La₈Si₅ON₁₄ (No. 2); r2SCAN shifted to the HSE06 gap; optical absorption edge at 1 μm⁻¹ (direct transitions only): 3.65 eV; calculated absorption onset relative to the band gap: 0.25 eV; optical absorption edge at 10 μm⁻¹ (direct transitions only): 3.96 eV; direct absorption coefficient at 589 nm: 0.00 per μm; ideal solar cell efficiency for a 0.5 μm thick absorber with direct absorption only: 0.8 %
orthorhombic erbium cobaltate; r2SCAN+U shifted to the HSE06 gap (remark: 4f levels left out); optical absorption edge at 1 μm⁻¹ (direct transitions only): 3.32 eV; calculated absorption onset relative to the band gap: 0.11 eV; optical absorption edge at 10 μm⁻¹ (direct transitions only): 3.52 eV; direct absorption coefficient at 589 nm: 0.00 per μm; ideal solar cell efficiency for a 0.5 μm thick absorber with direct absorption only: 2.2 %
BaGaO(BO₃) (No. 56); r2SCAN shifted to the HSE06 gap; optical absorption edge at 1 μm⁻¹ (direct transitions only): 6.17 eV; calculated absorption onset relative to the band gap: 0.41 eV; optical absorption edge at 10 μm⁻¹ (direct transitions only): 6.84 eV; direct absorption coefficient at 589 nm: 0.00 per μm; ideal solar cell efficiency for a 0.5 μm thick absorber with direct absorption only: 0.0 %
RbAgTeCl₆ (No. 149); r2SCAN+rVV10 shifted to the HSE06 gap; optical absorption edge at 1 μm⁻¹ (direct transitions only): 3.80 eV; calculated absorption onset relative to the band gap: 0.09 eV; optical absorption edge at 10 μm⁻¹ (direct transitions only): 4.00 eV; direct absorption coefficient at 589 nm: 0.00 per μm; ideal solar cell efficiency for a 0.5 μm thick absorber with direct absorption only: 0.3 %
KNi4(PO4)3 (Pnnm); r2SCAN+U shifted to the HSE06 gap; optical absorption edge at 1 μm⁻¹ (direct transitions only): 4.97 eV; calculated absorption onset relative to the band gap: 0.46 eV; optical absorption edge at 10 μm⁻¹ (direct transitions only): 5.45 eV; direct absorption coefficient at 589 nm: 0.00 per μm; ideal solar cell efficiency for a 0.5 μm thick absorber with direct absorption only: 0.0 %
Mg₃BN₃ (magnesium boronitride) (No. 176); r2SCAN shifted to the HSE06 gap; optical absorption edge at 1 μm⁻¹ (direct transitions only): 3.78 eV; calculated absorption onset relative to the band gap: 0.58 eV; optical absorption edge at 10 μm⁻¹ (direct transitions only): 4.44 eV; direct absorption coefficient at 589 nm: 0.00 per μm; ideal solar cell efficiency for a 0.5 μm thick absorber with direct absorption only: 0.3 %
C₃₄H₃₁NO₂ (No. 1); r2SCAN+rVV10 shifted to the HSE06 gap; optical absorption edge at 1 μm⁻¹ (direct transitions only): 4.93 eV; calculated absorption onset relative to the band gap: 0.02 eV; optical absorption edge at 10 μm⁻¹ (direct transitions only): 5.19 eV; direct absorption coefficient at 589 nm: 0.00 per μm; ideal solar cell efficiency for a 0.5 μm thick absorber with direct absorption only: 0.0 %
C₃₀H₂₄N₄O₂ (No. 1); r2SCAN+rVV10 shifted to the HSE06 gap; optical absorption edge at 1 μm⁻¹ (direct transitions only): 3.16 eV; calculated absorption onset relative to the band gap: 0.02 eV; optical absorption edge at 10 μm⁻¹ (direct transitions only): 3.16 eV; direct absorption coefficient at 589 nm: 0.00 per μm; ideal solar cell efficiency for a 0.5 μm thick absorber with direct absorption only: 2.0 %
SbO₂ (antimony(III,V) oxide) (No. 33); r2SCAN shifted to the HSE06 gap; optical absorption edge at 1 μm⁻¹ (direct transitions only): 3.58 eV; calculated absorption onset relative to the band gap: 0.29 eV; optical absorption edge at 10 μm⁻¹ (direct transitions only): 4.38 eV; direct absorption coefficient at 589 nm: 0.00 per μm; ideal solar cell efficiency for a 0.5 μm thick absorber with direct absorption only: 1.1 %
Ni₂MnCl₆ (No. 12); r2SCAN+U+rVV10 shifted to the HSE06 gap; optical absorption edge at 1 μm⁻¹ (direct transitions only): 4.59 eV; calculated absorption onset relative to the band gap: 0.90 eV; optical absorption edge at 10 μm⁻¹ (direct transitions only): 4.75 eV; direct absorption coefficient at 589 nm: 0.00 per μm; ideal solar cell efficiency for a 0.5 μm thick absorber with direct absorption only: 0.0 %
Na₄FeAl₃O₈ (No. 1); r2SCAN+U shifted to the HSE06 gap; optical absorption edge at 1 μm⁻¹ (direct transitions only): 5.19 eV; calculated absorption onset relative to the band gap: 0.32 eV; optical absorption edge at 10 μm⁻¹ (direct transitions only): 5.29 eV; direct absorption coefficient at 589 nm: 0.00 per μm; ideal solar cell efficiency for a 0.5 μm thick absorber with direct absorption only: 0.0 %
Cs₃MoReO₈ (No. 160); r2SCAN shifted to the HSE06 gap; optical absorption edge at 1 μm⁻¹ (direct transitions only): 4.66 eV; calculated absorption onset relative to the band gap: 0.01 eV; optical absorption edge at 10 μm⁻¹ (direct transitions only): 6.27 eV; direct absorption coefficient at 589 nm: 0.00 per μm; ideal solar cell efficiency for a 0.5 μm thick absorber with direct absorption only: 0.0 %
Sr2Fe2O5 (Pbam); r2SCAN+U shifted to the HSE06 gap; optical absorption edge at 1 μm⁻¹ (direct transitions only): 3.93 eV; calculated absorption onset relative to the band gap: 0.13 eV; optical absorption edge at 10 μm⁻¹ (direct transitions only): 4.11 eV; direct absorption coefficient at 589 nm: 0.00 per μm; ideal solar cell efficiency for a 0.5 μm thick absorber with direct absorption only: 0.1 %
Bi₂(SO₄)₃ (bismuth sulphate) (No. 15); r2SCAN shifted to the HSE06 gap+SOC; optical absorption edge at 1 μm⁻¹ (direct transitions only): 4.61 eV; calculated absorption onset relative to the band gap: 0.08 eV; optical absorption edge at 10 μm⁻¹ (direct transitions only): 4.80 eV; direct absorption coefficient at 589 nm: 0.00 per μm; ideal solar cell efficiency for a 0.5 μm thick absorber with direct absorption only: 0.0 %
SrLa₅F₁₇ (No. 1); r2SCAN shifted to the HSE06 gap; optical absorption edge at 1 μm⁻¹ (direct transitions only): 9.02 eV; calculated absorption onset relative to the band gap: 0.14 eV; optical absorption edge at 10 μm⁻¹ (direct transitions only): 9.22 eV; direct absorption coefficient at 589 nm: 0.00 per μm; ideal solar cell efficiency for a 0.5 μm thick absorber with direct absorption only: 0.0 %
C20H14ClNO3 (P-1); r2SCAN+rVV10 shifted to the HSE06 gap; optical absorption edge at 1 μm⁻¹ (direct transitions only): 3.39 eV; calculated absorption onset relative to the band gap: 0.01 eV; optical absorption edge at 10 μm⁻¹ (direct transitions only): 3.40 eV; direct absorption coefficient at 589 nm: 0.00 per μm; ideal solar cell efficiency for a 0.5 μm thick absorber with direct absorption only: 1.7 %